DFT results

Compound	Space group	Case	Theory	Result	measured
VPdS2	P-6m2, #187	-	LDA	heat of formation -0.91 eV atom⁻¹	-
ordered Hf3Te0.75S0.25	P1, #1	-	GGA-PBEsol	calculated energy band gap 0.00 eV	-
SnZnTe2	P63mc, #186	-	vdW-DF-cx	calculated lowest direct bandgap 0.618 eV	-
CO2	Pbcn	at 2 GPa	r2SCAN+D4	conduction-band effective mass 0.72 mₑ	-
C6H10Br2N2Pt	P21/c, #14	at 4 GPa	optB88-vdW	calculated energy band gap 2.23 eV	-
Sb (antimony)	Fm-3m, #225	-	LDA	calculated energy band gap 0.00 eV	Sb (amorphous): band gap = 0.1 eV
ordered Mg1.5Zn0.5VO4	R-3m, #166	uniaxial strain ∥ [0001]: -2.4%	r²SCAN	highest spin magnetic moment among all atomic sites 1.031 Bohr magnetons; strain energy per atom 4.543 meV/atom; σ (uniaxial, tension positive) -5.582 GPa	-
Co3Al	P4/mmm, #123	-	GGA-PBEsol	mass density 7.734 g/cm3; average nearest-neighbor distance ⟨d_NN⟩ 2.422 angstrom; cell length a 3.929 angstrom; lattice parameter c 2.834 angstrom; average nearest-neighbor distance at the 12-coordinate Co site 2.541 angstrom	-